First-principles data

When ceria (CeO2) [Fm-3m] (-1% biaxial strain in the (111) plane) is calculated with MS2 (remark: doubtful), the mean electron effective mass is 3.32 m_e.
When the lithium zirconium molybdenum oxide Li$_{2}$ZrMoO$_{6}$ [R3, no. 146] is calculated with HSE, the computed smallest direct gap is 4.591 eV.
When the niobium titanium silicide NbTi$_{3}$Si$_{4}$ [Pmmm, no. 47] (+1% biaxial strain in the (001) plane) is calculated with GGA-PBEsol, the longest distance from Nb to its first shell of neighbours is 2.879 Å and the strain normal to the (001) plane is -1.010 %.
When Ag2SO4 [Fddd] (on the lattice of Na2SO4) is calculated with GGA-PBE, the mean electron effective mass is 0.44 m_e.
We ran r²SCAN on the lithium scandium bismuth sulfide Li$_{2}$ScBiS$_{4}$ [C2/m, no. 12] and found that its computed band gap is 1.87 eV.
We ran GGA-PBEsol on Fe7Co [Im-3m] (+2% biaxial strain in the (001) plane) and found that its net magnetic moment is 2.24 μB/atom.
When the magnesium iron germanide Mg$_{2}$Fe$_{21}$Ge$_{6}$ [Fm$\bar{3}$m, no. 225] is calculated with GGA-PBE, the volume is 13.7 Å³/atom.
We ran GGA-PBE on Si5C3 [R3m] (at 2 GPa) and found that its density of states within about 0.2 eV of the Fermi level is 0.288 states/eV per atom.
We ran SevenNet-0 (machine-learned potential) on TaNbAsP [Imm2] (-1.2% biaxial strain in the (010) plane) and found that its volume is 16.9 Å³/atom.
We ran GGA-PBE on ordered Zr$_{1.5}$Hf$_{1.5}$N$_{4}$ [Imm2, no. 44] and found that its lattice constant a is 6.440 Å, its lattice constant b is 6.465 Å, its lattice constant c is 9.125 Å, its density is 8.054 g/cm³ and its mean distance to the nearest neighbour is 2.129 Å.
When the molybdenum rhenium sulfide MoReS$_{4}$ [P$\bar{3}$m1, no. 164] (at 0.5 GPa) is calculated with PBE+D3(BJ), the lattice constant a is 3.132 Å, the lattice constant c is 23.75 Å, the density is 6.756 g/cm³, the mean distance to the nearest neighbour is 2.394 Å, the shortest distance from Re to its first shell of neighbours is 2.381 Å and the longest distance from Re to its first shell of neighbours is 2.413 Å.
We ran GGA-PBE on ordered Ga$_{0.5}$Al$_{0.5}$P [P$\bar{4}$m2, no. 115] (+2% biaxial strain in the (001) plane) and found that its energy relative to the unstrained cell is 6.456 meV/atom and its mean in-plane stress, positive in tension is 2.464 GPa.
We ran r²SCAN on Zr$_{6}$CN$_{3}$ [R3, no. 146] (-3% biaxial strain in the (0001) plane) and found that its strain normal to the (0001) plane is 2.042 %.
We ran GGA-PBE on KLiN2Sn [P-4m2, no. 115] and found that its density is 3.628 g/cm³, its mean distance to the nearest neighbour is 2.270 Å, its lattice constant a is 3.737 Å, its lattice constant c is 6.319 Å and its mean distance from the Sn site to its 4 nearest neighbours is 2.127 Å.
We ran HSE06@PBE on the sodium lithium aluminum selenide NaLiAl$_{2}$Se$_{4}$ [C222$_{1}$, no. 20] and found that its computed band gap is 3.54 eV.
When BaCaHfZrO$_{6}$ [Pmmm, no. 47] (at 3 GPa) is calculated with GGA-PBE, the computed band gap is 3.42 eV.